Nb6Ni16Si7 (Fm-3m): calculated and measured properties

Lattice constant a
- calculated, DFT-PBE: 11.26 Å
- expt.: 11.249 Å (Th6Mn23 type (G phase))
- expt.: 11.24 Å (G phase, Mg6Mn23 type)